DFT results

According to HSE06-D3(BJ)//r2SCAN+rVV10, the ligand transfer F* + Al(CH3)3 → CH3* + AlF(CH3)2, which hands CH3 to a top Al atom (originally bonded to 6 F; already with 1 CH3 in place of as many F) on 6-coordinate surface site on α-AlF$_3$(01-12) (in-plane supercell area: 1.92 nm2) (remark: not checked against measurements; the ligand ends on another atom) has a reaction energy (from the separated reactants to the separated products) of 0.76 eV.
At the ωB97X-D3(BJ) level, the gas-phase abstraction Hf(N(CH3)2)3Cp + CH3 → Hf(CH3NCH2)(N(CH3)2)2Cp + CH4 shows an activation entropy at 298 K and 1 bar (from separated reactants, doublet path) of -145.5 J/(mol K) and a zero-point contribution to the activation enthalpy (from separated reactants, doublet path) of -1.2 kJ/mol.
At the DD-r2SCAN level, the point defect Ag$_{\mathrm{Zr}}$ in baddeleyite (zirconium oxide) (spin magnetic moments of 1 and 0 μB in charge states 0 and -1, respectively) (remark: one charge is never the lowest (negative U); the same atoms are lower as another defect; such values missed their lab check) shows a relaxation energy (charge 0, from the geometry of charge -1) of 1.31 eV, a Huang Rhys factor (charge 0, from the geometry of charge -1) of 33, an effective phonon energy (charge 0, along the 0/-1 configuration coordinate) of 35 meV, a relaxation energy (charge -1, from the geometry of charge 0) of 1.50 eV, a Huang Rhys factor (charge -1, from the geometry of charge 0) of 36 and an effective phonon energy (charge -1, along the 0/-1 configuration coordinate) of 38 meV.
At the HSE06 on r2SCAN geometries level, GaP (F-43m) with Si on 6.25% of the Ga sites (1.5×10²¹ cm⁻³) (periodic array of neutral dopants, at the undoped r2SCAN lattice, no spin-orbit coupling) (remark: this method missed its lab check) shows a calculated change in the band gap (undoped host with as many electrons in jellium) of -0.061 eV.
At the rev-vdW-DF2 level, the TS geometry for migration of atomic oxygen into the ZrSi$_2$(021) surface terminated by Si (axes c < a < b, 1.6 O atoms/nm², between its most stable site up to 2.58 Å deep and that 2.58 to 5.16 Å deep) shows a largest displacement of a host atom of 0.72 Å and a strain energy of the host lattice of 1.25 eV.
According to r2SCAN on HSE06 geometries, a nearest-neighbor Mn$_{\mathrm{Ga}}$–P$_{\mathrm{N}}$ pair in wurtzite gallium(III) nitride (charge +2, spin 1, about C3v symmetry, nucleus: P with 1 Mn at 2.16 Å and 3 Ga at 2.27 Å, part of the defect, 2.16 Å from the atom with the most spin) has a net spin on the atom (in its Voronoi cell) of -0.053 electrons.
According to ωB97X-D3(BJ), the product complex of the gas-phase protolysis Ru(MeCp)2 + HCl → Ru(MeCp)Cl + MeCpH (singlet; MeCpH: 1-methylcyclopentadiene) has a H-C distance (bond that the reaction forms) of 1.09 Å and a H-C Mayer bond order (bond that the reaction forms) of 0.94.
According to r2SCAN+rVV10, Cd substituting for Al at the 180° domain wall on (11-20) in wurtzite AlN ((11-20) armchair IDB, defect in the -1 charge state, 107 Å² of wall per defect, wall constrained to stay flat while moving) (remark: not checked against measurements; uncorrected for its images' field, which can attract the wall) has a barrier for the wall to step through the defect (easier direction) of 1.978 eV, a barrier for the wall to step through the defect (harder direction) of 1.978 eV, a highest overall climb for the wall to pass the defect (easier direction) of 2.293 eV and a highest overall climb for the wall to pass the defect (harder direction) of 2.293 eV.